{"compound": "fragmentation of adsorbed SiBrCH3 into CH3 and SiBr adspecies on Si-terminated Mo3Si(110)", "method": "rev-vdW-DF2", "remark": "not checked against measurements", "ΔE_rxn (species adsorbed separately) [eV]": 0.31}
{"compound": "organosilicate glass (SiCOH) in porous form (methyl:Si = 2:3, cell formula Si27C18O45H54)", "system": "one NH3 molecule, at one cell's bottleneck, centred 2.69 Å from the nearest atom of the undisturbed glass, closest contact H to O 2.36 Å, at the transition state", "method": "r2SCAN+rVV10", "remark": "the glass is a bond-switching model; the top is approximate, as no saddle converged", "largest harmonic wavenumber of the guest species with the host immobilized [1/cm]": 3570, "2nd highest harmonic vibrational wavenumber of the guest in the rigid glass [1/cm]": 3560, "3rd highest harmonic frequency of the guest (host atoms fixed) [1/cm]": 3440, "4th highest harmonic vibrational wavenumber of the guest in the rigid glass [1/cm]": 1660, "5th highest harmonic vibrational wavenumber of the guest in the rigid glass [1/cm]": 1640, "6th highest harmonic vibrational wavenumber of the guest in the rigid glass [1/cm]": 1060}